Crystal & Space group & Functional & Result \\
\hline
TeSe2 & R-3m & r²SCAN+rVV10 & exfoliation energy 19.0 meV/Å²; exfoliation energy 85 meV/atom; exfoliation energy from a better stacking 20.6 meV/Å² \\
rhombohedral Se2Ti & R-3m & r²SCAN+rVV10 & exfoliation energy 13.5 meV/Å²; exfoliation energy 49 meV/atom; exfoliation energy from a better stacking 21.8 meV/Å²; layer states at Fermi level 0.21 per eV per atom; layer band overlap 0.24 eV \\
monoclinic GaS3Sn & P21 & r²SCAN+rVV10 & exfoliation energy 16.2 meV/Å²; exfoliation energy 38 meV/atom; layer states at Fermi level 0.19 per eV per atom; layer work function 5.39 eV; layer thickness between outermost nuclei 7.19 Å \\
monoclinic GeMgS3 & C2/m & r²SCAN+rVV10 & exfoliation energy 16.8 meV/Å²; exfoliation energy 37 meV/atom; layer ionisation energy 6.80 eV; layer electron affinity 4.60 eV; layer thickness between outermost nuclei 8.01 Å \\